Computed values

* Cs2KScBr6 (space group Fm-3m): r2SCAN+rVV10 energy separation ΔE to the next valence band 0.00 eV
* Na3Pm2AcSe6 (space group C2/m): r2SCAN+rVV10 cell volume per atom 27.7 A^3/atom
* CuIrHf₂ (space group P4/mmm, #123): r²SCAN spectral width of the indefinite-permittivity range 0.00 eV, mean imaginary part of the interband dielectric function from 800 to 2500 nm 33
* AuSb2 (space group Cmcm): r2SCAN+rVV10 real part ε1 of the complex permittivity for 633 nm light -37, ε2 at 633 nm 20
* Ga₅Zn₃Y₂ (space group Ibam, #72): r²SCAN formation enthalpy -0.49 eV atom⁻¹
* Mn4GaSiC2 (space group P-6m2): r²SCAN density of states at the Fermi level 0.44 per eV per atom
* Rb2CdNp2Se6 (space group C2/m): r2SCAN+rVV10 shifted to the HSE06 gap static refractive index n(0) 2.34, ε_inf 5.47, refractive index n (λ = 589 nm) 2.60, Δn (long-wavelength limit) 0.287, birefringence Δn at 589 nm 0.495, direct-transition absorption onset at α = 1 × 10⁴ cm⁻¹ 2.26 eV
* Ir₃RhSr₂ (space group R-3m, #166): r²SCAN second-order elastic constant C11 235 GPa, second-order elastic constant C12 126 GPa, second-order elastic constant C13 102 GPa, second-order elastic constant C33 214 GPa, second-order elastic constant C44 57.6 GPa, second-order elastic constant C14 7.1 GPa
* CsTl2Sc3F12 (space group R-3m): r²SCAN energy separation ΔE to the next valence band 0.26 eV
* h-FeLuO₃ (space group P6₃cm, #185): r2SCAN+U 2p-projected electron count per O site in the occupied bands 5.1, normalized first moment of the occupied O 2p projected density of states about the VBM -2.84 eV
* AgSnBr3 (space group P21/m): r2SCAN+rVV10 electron mass parallel to the b-axis 0.28 m_e, electron effective mass at 26° from [101] 0.68 m_e, electron effective mass at 11° from [10−1] 1.3 m_e
* Na₄TiO₄ (sodium orthotitanate) (space group P-1, #2): r²SCAN second-order elastic constant C11 105 GPa, second-order elastic constant C12 33.6 GPa, second-order elastic constant C13 40.5 GPa, second-order elastic constant C22 107 GPa, second-order elastic constant C23 35.3 GPa, second-order elastic constant C33 96.9 GPa
* Y2Ru2Zn15 (space group R-3m): r²SCAN NN Zn–Zn separation 2.51 Å, NN Ru–Ru separation 2.55 Å, NN Y–Ru separation 2.99 Å
* In₂ScNaBr₆ (space group R3, #146): r2SCAN+rVV10 shifted to the HSE06 gap direct-transition absorption onset at α = 1 × 10⁴ cm⁻¹ 3.62 eV, theoretical absorption threshold measured from the band-gap energy 0.09 eV, direct-transition absorption onset at α = 10 × 10⁴ cm⁻¹ 3.71 eV, 589 nm absorption coefficient due to k-conserving transitions 0.00 per μm, ideal solar conversion efficiency of a 0.5 micron thick PV cell without phonon-assisted absorption 0.9 %
* Ag₂MgLa₈ (space group C2/m, #12): r²SCAN bulk modulus B 34 GPa
* Pb5SnSe6 (space group C2/m): r2SCAN+rVV10 shifted to the HSE06 gap refractive index n for 589 nm light polarised at 32° to the c axis 5.29, real part of the refractive index for E ∥ b at 589 nm 5.43, n (λ = 589 nm, E at 51° to a) 5.46
* Zn₃Au₂Sr₃ (space group Cmcm, #63): r²SCAN ε2^inter(3 eV) 5.2, ε2^inter(5 eV) 3.5
* Pt5Zn4Al (space group P4/mmm): r²SCAN shear elastic modulus 75.0 GPa, Young's modulus E 200 GPa, Poisson's ratio (μ) 0.33, crystallographic density Dx 14.8 g/cm3, hydrostatic bulk modulus 197 GPa, universal anisotropy index (5G_V/GR + KV/KR − 6) 0.44
* Ga₂Ra (space group P6/mmm, #191): r²SCAN ε2^inter(0.5 eV) 30, ε2^inter(0.75 eV) 26, ε2^inter(1 eV) 23, ε2^inter(1.25 eV) 26, ε2^inter(1.5 eV) 15, ε2^inter(2 eV) 8.4
* BaBAsO5 (space group P3121): r²SCAN me* (∥ ab) 0.51 m_e, electron effective mass along c 0.65 m_e
* SnZnLa (space group P-6m2, #187): r²SCAN cell volume per atom 26.4 A^3/atom
* SrCaGaSi (space group Amm2): r²SCAN 4s-projected electron count per Ga site in the occupied bands 1.4, Ga 4s-band center vs. EF (occupied states) -6.02 eV, 4p-projected electron count per Ga site in the occupied bands 2.9, Ga 4p-band center vs. EF (occupied states) -1.81 eV, 3p-projected electron count per Si site in the occupied bands 3.6, Si 3p-band center vs. EF (occupied states) -1.84 eV
* MgRuCuSn (space group F-43m): r²SCAN bulk modulus B 134 GPa
* C₁₀H₄N₂S₆ (space group P-1, #2): r2SCAN+rVV10 energy above the convex hull 381 meV atom⁻¹, cohesive energy (E_coh) 4.93 eV atom⁻¹, crystallographic density Dx 1.88 g/cm3